DFT results

transition-state theory on rev-vdW-DF2//r²SCAN+rVV10 (no better than guessing on published processes) gives the initial uptake of bis(ethylcyclopentadienyl)ruthenium after the inhibitor ethanol (100 Pa; a full layer wherever it stays) on bare Mo(110) versus methylated amorphous SiO2 (a model of SiOCH), with 2.8 Si-CH3 and 1.4 OH per nm² (precursor at 10 Pa) (remark: this method missed its lab check on sticking probabilities; first steps on ideal surfaces, not a film's selectivity; one patch of a glass that a learned potential made; the slab may have a lower form; this approach missed its lab check on selectivity; uptake on Mo(110) is rough; uptake on SiOCH is rough) a log10(R_Mo(110)/R_SiOCH) for uptake at 250 °C of 6.3 and a log10(R_Mo(110)/R_SiOCH) for uptake at 350 °C of 4.6.